Calculated properties

A surface Si atom (bonded to 4 Ni and Si, and to O of the adsorbate; 0.1 Å above the adsorbate-free surface's top heavy atom) beside intact adsorbed COS on clean (010) face of orthorhombic NiSi (Pnma, shortest axis b) (areal coverage of 0.89 per square nanometer) was studied in r2SCAN on r2SCAN+rVV10 geometries (remark: the thin slab distorts; the surface is metastable, as it has a lower form), where its ground-state q_Bader(Si) equals 0.93 e and its Q_Bader of Si (final state, incl. core-hole charge) equals 0.23 e. the gas-phase reaction MgCp(NHtBu) → MgCp + NHtBu was studied in CCSD(T)//PBE0-D3(BJ) (remark: not checked against measurements), where its ΔH_diss(298 K) of the bond equals 327.3 kJ mol⁻¹. The reaction Zn* + 2 F* + Hacnac(g) → Zn vacancy + ZnF(acnac)(g) + HF(g) (acnac = 4-iminopent-2-en-2-olate) at a top Zn atom (originally bonded to 4 F and 1 O) on fluorinated wurtzite ZnO(10-10), with 11.9 F per nm² (1.34 nm² cell) was studied in r2SCAN+rVV10 (remark: this method missed its lab check on which materials etch; the surface is metastable, as it has a lower form), where its net reaction energy per atom removed equals 2.15 eV. Within r2SCAN+rVV10, the reaction Ru(tmm)(CO)3 → Ru(tmm)(CO)2* + CO* (Ru(tmm)(CO)3 = tricarbonyl(trimethylenemethane)ruthenium) at a full inhibitor layer of benzotriazole (bound by benzotriazole → C6H5N3*; 1.9 per nm²), less one molecule per cell, on clean ruthenium (0001) surface (slab cell with a surface area of 1.57 nm²) (remark: not checked against measurements) is found to have an E_TS − E(separated reactants) of -3.84 eV, a change in transition-state energy due to the inhibitor (inhibited − uninhibited, most favorable site on each) of 0.10 eV and a reaction energy before product desorption, relative to the separated reactants of -4.00 eV.